crystal  symmetry  theory  imaginary part of the interband dielectric function at 3 eV  imaginary part of the interband dielectric function at 5 eV
tetragonal YSc₃Pt₄  P4/mmm  r2SCAN  3.2  17